TiCuAl2 (Imm2, No. 44), in the unit cell of CoCuAl2
functional: HSEsol
remark: without LO-TO splitting
highest optical phonon frequency at Γ: 528 cm-1

Zr6Al2GaC3 (C2/m, No. 12), -3% (001) biaxial strain
functional: DFT-PBEsol
DOS near E_F (about ±0.4 eV): 0.461 states/eV per atom
E_strain: 27.96 meV atom⁻¹
direction-averaged in-plane stress σ_ip (positive for tension): -8.971 GPa

Hf4InGeN2 (P-6m2, No. 187)
functional: DFT (r2SCAN)
room-temperature resistivity: 33 micro-ohm cm

nickel germanide (P213, No. 198)
functional: HSEsol
remark: without LO-TO splitting
highest optical phonon frequency at Γ: 261 cm-1